zinc-blende boron nitride, B self-interstitial (B_i), charge -1, Cs but nearly C2v symmetry, local vibrational mode: the 3rd highest of 3 by PBEsol at r²SCAN's lattice -> harmonic frequency 1460 cm^-1
ordered Hf0.5Zr0.5O2 (Pc, monoclinic), defect pair of the H interstitial and an O vacancy (H_i–V_O), on the O site with 2 Hf + 1 Zr neighbours at a mean 2.11 Å, net spin 1 μB at charge +2 and 0 μB at charge +1, in a metastable form at charge +1 by HSE06 hybrid DFT (remark: one charge is never the lowest (negative U); the pair isn't bound at some charges; such barriers missed their lab check, and real ones can be far lower) -> classical electron capture barrier at charge +2 from the configuration coordinate diagram 0.16 eV, nonradiative electron capture barrier in the Marcus approximation, charge state +2 before capture 0.10 eV
SiC (F-43m), in shear on (001) along [100], other stresses relaxed by r2SCAN meta-GGA (remark: not checked against measurements; the crystal gives way abruptly) -> engineering shear strain γ at the ideal shear strength 35.9 %
NH3(ads) on RuAl(110), mixed Al–Ru termination, 1.01 nm² cell by RPBE//rev-vdW-DF2 (remark: not checked against measurements) -> adsorption energy per adsorbate averaged over the adlayer, 1.0 per square nanometre, negative if bound -0.62 eV, adsorption energy per adsorbate averaged over the adlayer, 2.0 per square nanometre, negative if bound -0.56 eV, adsorption energy per adsorbate averaged over the adlayer, 3.0 per square nanometre, negative if bound -0.47 eV, adsorption energy per adsorbate averaged over the adlayer, 3.9 per square nanometre, negative if bound -0.42 eV, adsorption energy per adsorbate averaged over the adlayer, 4.9 per square nanometre, negative if bound -0.30 eV, adsorption energy per adsorbate averaged over the adlayer, 5.9 per square nanometre, negative if bound -0.22 eV
interstitial H in non-crystalline Ga-Zn oxide of metal ratio Ga:Zn = 1:5, 150-atom sample no. 2 by HISS + transition-state theory with r²SCAN prefactors (remark: a learned potential made the glass; the activation energy is too high, to judge by measurements) -> log₁₀(D / cm² s⁻¹) in charge state +1 at 100 °C -23.2, log₁₀(D / cm² s⁻¹) in charge state +1 at 200 °C -18.4, log₁₀(D / cm² s⁻¹) in charge state +1 at 300 °C -15.2, log₁₀(D / cm² s⁻¹) in charge state +1 at 400 °C -13.0
yttrium and vanadium co-doped ZrO2, monoclinic P21/c polymorph, 6.25% and 6.25% of cation sites respectively, stress-free, one quasi-random Zr28Y2V2O64 cell by r²SCAN+rVV10 -> angle between the a and c axes of the monoclinic cell (β) 98.6 deg, volume/cation 35.27 Å³
gas-phase reaction SiF3OCH3 + CH3OH → SiF2(OCH3)2 + HF by ωB97M-V//ωB97X-D3(BJ) -> reaction enthalpy ΔHr (298 K) 29.7 kJ mol⁻¹, free enthalpy of reaction ΔrG at 100 °C and 1 bar 35.4 kJ mol⁻¹, free enthalpy of reaction ΔrG at 200 °C and 1 bar 37.4 kJ mol⁻¹, free enthalpy of reaction ΔrG at 300 °C and 1 bar 39.4 kJ mol⁻¹, free enthalpy of reaction ΔrG at 400 °C and 1 bar 41.3 kJ mol⁻¹
hydroxylated (-111) face of monoclinic-phase ZrO2 bearing 4.5 bridging OH groups per square nanometer, F atom (bonded to C, and to Zr of the surface) of intact adsorbed hexafluorobutadiene, coverage 0.75 per nm² by r²SCAN+rVV10 -> d(F–C) 1.46 Å, F–Zr bond length to the surface 2.39 Å, height above the topmost non-hydrogen atom of the adsorbate-free surface 0.9 Å
adlayer of atomic Al on Al/Cu-terminated θ-CuAl2(101), 1.41 nm² cell by optB88-vdW//rev-vdW-DF2 (remark: not checked against measurements; lies above a mixture of thinner and denser layers in rev-vdW-DF2) -> E_f per adsorbate at 6.4 nm⁻² (average, referenced to bulk Al) -0.04 eV, E_f per adsorbate at 8.5 nm⁻² (average, referenced to bulk Al) -0.05 eV, E_f per adsorbate at 10.7 nm⁻² (average, referenced to bulk Al) -0.07 eV
monolayer H-MoTe2 on a polar monolayer of α-In2Se3-type Ga2Te3, 2×2 on √3×√3 cells, rotated by 30°, the polar layer strained to fit, the polar layer's dipole towards H-MoTe2, which lies on its fourfold side by optB86b-vdW (remark: not checked against measurements; rough, as the gap is nearly or fully closed) -> out-of-plane electrostatic potential difference Δφ, vacuum above minus below 0.708 V
O vacancy near the interface of a Hf0.5Zr0.5O2 and SiO2 bilayer on Si(001), Hf0.5Zr0.5O2 outermost, 2.6 Å into the amorphous SiO2 from interface 4, the lower (001) face of Si against SiO2, at a site bonded to 2 Si by HSE06 hybrid DFT (remark: one site in one model; shallow levels aren't counted; includes a wider rearrangement of the stack) -> preferred charge state for a Fermi level at the Si valence-band edge 2 e, most stable charge state for a Fermi level at the Si conduction-band edge 0.00 e
bare m-HfO2(001) surface, O atom (in CHO2; bonded to C, and to Hf of the surface; one of 2 alike) of reacted HCOOH (split into CHO2 (on Hf) and H (on O)), coverage 0.95 per nm² by r²SCAN+rVV10 (remark: the surface is metastable, as it has a lower form; other products may be lower) -> d(O–C) 1.24 Å, O–Hf bond length to the surface 2.25 Å, height above the topmost non-hydrogen atom of the adsorbate-free surface 0.6 Å
gallium phosphide (GaP), defect pair of a Ga vacancy and O substituting for P (VGa–OP), charge 0, spin 1, about C3v symmetry, nucleus: P with 4 Ga at 2.36 to 2.39 Å, 3.93 Å from the atom with the most spin, mean of 6 alike by DD-PBE0 on HSE06 geometries (remark: the isotropic part lacks core polarization) -> isotropic ³¹P hyperfine coupling constant 12.1 MHz, anisotropic part of the ³¹P hyperfine tensor, (A∥ − a_iso)/2 8.22 MHz
a-InGaO (In:Ga = 2:1), Ga atom (neighbours O at 1.83, 1.83 and 1.84 Å; H at 1.57 Å; nearest metal In at 3.21 Å; 1.58 Å from the defect) at interstitial H (charge -1; as H on metal; nearest metals Ga at 1.6 Å, In at 2.1 Å, In at 2.6 Å, In at 3.2 Å and In at 3.5 Å) by LAK ΔSCF on r²SCAN geometries (remark: not checked against measurements; a learned potential made the glass; usually not the lowest form at this charge; without the cell's charged background, about 0.2 eV higher per unit of positive charge) -> ΔEB(Ga 2p) with respect to the pristine-film Ga average -0.45 eV
unpassivated germanium (100) in the p(2×2) tilted-dimer structure, Zr atom (bonded to 4 N, and to 2 Ge of the surface) of intact adsorbed Zr(NMe2)4, coverage 0.78 per nm² by r²SCAN on r²SCAN+rVV10 geometries -> ground-state QTAIM charge of Zr 2.28 e
Si-site Ru substitution at the coincidence interface joining tetragonal MoSi2(110) to Si-terminated 3C-SiC(111), one solute atom per 0.71 nm², matched at 4:9 surface cells, rotated by 0.1°, SiC strained by -2% and -2.3% by RPBE (remark: the same calculation in r2SCAN missed its lab check; an idealized interface, with no sites tried inside the SiC) -> Rice-Wang change in work of separation per solute atom, solute on the MoSi2 fracture surface (negative if embrittling) -0.18 eV
hydroxylated α-Al2O3(0001), with 15.3 bridging OH per nm², O atom (in a molecule with no bond to the surface; bonded to C and Hf; one of 4 alike) of intact adsorbed Hf(OtBu)4, coverage 0.73 per nm² by HSE06 ΔSCF on r²SCAN+rVV10 geometries (remark: its lab check passed, but had no case like this) -> O 1s core-level binding energy (CLBE, from the surface's pre-adsorption vacuum level, aligned to one measured peak) 535.62 eV, XPS chemical shift of O 1s from the substrate component 1.47 eV
aqueous cleavage of the Ge-Si bond of Ge(OH)2-Si on an edge of a ten-atom cage cut from silicon and capped with H, as on a (100) face, with Si elsewhere (a cluster model of SiGe) by HF, 3 further explicit waters, etchant at 1 mol/L, associative path by r²SCAN-D4/SMD//B3LYP-D4 (remark: this method missed its lab check) -> ΔG of the reactant complex vs. separated reactants (25 °C) 10.5 kJ mol⁻¹, ΔG of TS1 for Ge-F bond formation at 25 °C with respect to the separate reactants 55.4 kJ mol⁻¹, Gibbs free energy of the first intermediate (adduct) relative to the separated reactants at 25 °C 48.6 kJ mol⁻¹, Gibbs energy of the 2nd intermediate with respect to the infinitely separated reactants at 25 °C (bond ruptured, new group attached to the centre) 116.2 kJ mol⁻¹, TS3 Gibbs energy vs. free reactants (2 H transfers, 25 °C) 107.6 kJ mol⁻¹, relative Gibbs energy of the post-reaction complex (25 °C, separated reactants as zero) 6.5 kJ mol⁻¹
gas-phase dissociation MoCl4(thf)2 → MoCl4(thf) + THF, thf: tetrahydrofuran by B2GP-PLYP-D3(BJ)//ωB97X-D3(BJ) (remark: not checked against measurements) -> bond cleavage energy at 0 K 0.83 eV
HCOOH* → COOH* + H* on Ru(10-15) with 1.2 chd per nm², 1.69 nm² cell, chd: 1,3-cyclohexadiene by r²SCAN+rVV10//rev-vdW-DF2 (remark: the same calculation in rev-vdW-DF2 missed its lab check on clean surfaces' barriers; the clean surface was searched harder than the layer; the saddle is mainly another motion than the bond's breaking; the clean surface's cell may differ in width; the clean surface's value is doubtful) -> change in apparent activation energy relative to the clean surface, both measured from the gas phase 0.19 eV
In-Ga-Zn oxide (amorphous, 1:4:1 metal atomic ratio), O atom (bonded to 2 Ga; 3.53 Å from the defect) at interstitial H (charge -1; as a hydroxyl; nearest metals Ga at 2.4 Å, In at 2.7 Å, Ga at 3.0 Å, Ga at 3.3 Å and Ga at 3.4 Å) by LAK on r²SCAN geometries (remark: such values missed their lab check; a learned potential made the glass; metals trap two of the electrons, and in HSE06 such forms are almost never as stable as charge +1; includes a lasting rearrangement of the glass) -> nuclear quadrupole coupling constant C_Q of ¹⁷O -4.95 MHz
gas-phase abstraction Rh(EtCp)(CO)2 + O → Rh(cyclo[C(CH2CH2)CHCHCHCH])(CO)2 + OH by ωB97X-D3(BJ) -> partial atomic charge (Hirshfeld) on Rh in product 1 0.21 e, length of the newly formed O–H bond in the second product 0.98 Å, Mayer bond order of the second product's new oxygen–hydrogen bond 0.99, net charge on O in the second product from Hirshfeld population analysis -0.17 e
H-covered InN(000-1), reaction SiH2(g) + H* → SiH3* (insertion in a surface bond) at a surface N atom, H on three top atoms in four, 1.30 nm² cell by r²SCAN+rVV10 -> d(Si–N) at the TS (bond formed) 1.98 Å, d(Si–H) at the TS (bond formed) 1.59 Å, R(N-H) in the transition-state geometry, bond broken 1.30 Å, lower limit of the transition-state imaginary frequency 1336 cm^-1
Si(100)-(2×1):H,OH with one of each on every dimer and all OH along the same edge of the row, N atom (in C3HCoNO4; bonded to H, O and Co, and to Si of the surface) of reacted Co(CO)3(NO) (turned into C3HCoNO4 (with H from the slab, on Si)), coverage 0.85 per nm² by PBEsol ΔSCF on r²SCAN+rVV10 geometries (remark: not checked against measurements; the surface is metastable, as it has a lower form; other products may be lower; less sure, as electrons probably drifted into a level that the hole pulls down) -> N 1s core-level shift (CLS) from the N with O and Co as bonded neighbors in an isolated Co(CO)3(NO) molecule -3.94 eV
InF3(01-12), reaction In(tfac)* + F* + Htfac(g) → In(tfac)2* + HF(g) (tfac = trifluoroacetylacetonate) at a top In atom (originally bonded to 6 F), 1.17 nm² cell by ωB97M-V//r²SCAN+rVV10 (remark: not checked against measurements; a state may be metastable) -> reaction energy of the ligand's uptake 0.04 eV
gallium nitride (GaN), defect pair of the N self-interstitial and In substituting for Ga (N_i–In_Ga), net spin 1 μB at charge +2 and 2 μB at charge +1 by DD-r²SCAN (remark: the pair isn't bound at some charges; from an extrapolated curve; such barriers missed their lab check, and real ones can be far lower) -> classical electron capture barrier at charge +2 from the configuration coordinate diagram 0.91 eV
SiH3CH3(ads) → CH3(ads) + SiH3(ads) on NbSi2(10-12) (Si termination, F precoverage 16.3 nm⁻²), 1.53 nm² cell by RPBE//rev-vdW-DF2 (remark: the surface itself rearranges; the layer rearranges into a higher form than its reference, and a lower one may exist; the layer has a lower arrangement that the search missed; may include a further rebuilding of the surface; a lower path, on which other bonds change too, may exist) -> Ea,rev (from separately adsorbed products) 3.43 eV
amorphous In-Ga-Zn oxide (In:Ga:Zn = 1:1:4), O atom (neighbours Zn at 1.88 Å (which has 3 O), Zn at 1.99 Å (4 O), In at 2.22 Å (5 O), In at 2.39 Å (6 O); 2.98 Å from the defect) at an O vacancy (charge +2; the missing O was bonded to 1 Ga and 2 Zn; nearest metals Zn at 2.1 Å, Zn at 2.3 Å, Ga at 2.9 Å, Zn at 3.1 Å and Zn at 3.2 Å) by r²SCAN ΔSCF (remark: not checked against measurements; a learned potential made the glass; without the cell's charged background, about 0.2 eV higher per unit of positive charge) -> ΔEB(O 1s) with respect to the pristine-film O average 0.26 eV
interstitial In near the interface of amorphous HfO2 on amorphous InGaZn4O7, 6.0 Å into the amorphous HfO2 from interface 1, bonded to 6 O at charge +3, bonded to 1 Hf + 3 O at charge +1, Fermi level at the VBM of amorphous InGaZn4O7, against tetragonal In by HSE06 hybrid DFT (remark: one site in one model; not converged with the cell's size; a hybrid's energy for a metal is a doubtful reference; not checked against measurements) -> E_f (q = +2) -3.69 eV
the aqueous half-reaction [VO2F2]⁻ + H2O + e⁻ ⇌ [VOF2(OH)2]²⁻ by PBE0-D3(BJ)/SMD//B3LYP-D4 with 12 explicit outer waters (remark: the method's mean absolute error on like measurements is 0.19 V) -> standard-state reduction potential referenced to SHE 0.41 V
two-layer MgI2 in parallel orientation (bottom layer AbC, top layer BcA), sites lettered from the bottom, anions in capitals by rev-vdW-DF2 with spin-orbit coupling (remark: not checked against measurements) -> calculated energy band gap 3.1 eV
corundum-type gallium(III) oxide, Au interstitial (Au_i) by G0W0 from r²SCAN + r²SCAN relaxation energies (remark: a lower state may be missing; spin-orbit coupling matters here, and is left out; less sure for a partly filled d or f shell; a charge may not be stable; the host's gap may be too narrow; the guest may have taken a host atom's site; not converged with the cell's size; not checked against measurements) -> charge-state transition level (2+/+) referenced to the VBM 2.40 eV